{"formula": "GaAs(110) (clean surface)", "case": "Cl atom (bonded to Mo; one of 2 alike) of intact adsorbed MoO2Cl2, 0.74 nm⁻² coverage", "xc": "PBEsol ΔSCF on r²SCAN+rVV10 geometries", "remark": "not checked against measurements; less sure, as electrons probably drifted into a level that the hole pulls down", "core-level Cl 2p3/2 binding-energy shift (relative to Cl bonded to Mo in gaseous MoO2Cl2) [eV]": -3.29}
{"formula": "complex formed between RhCl(CO)2 and SiH3 prior to the gas-phase abstraction yielding Rh(CO)2 and SiH3Cl", "case": "2S+1 = 2", "xc": "r²SCAN-D4//ωB97X-D3(BJ)", "remark": "not checked against measurements", "enthalpy at 298 K relative to the separated reactants [kJ/mol]": -167.1}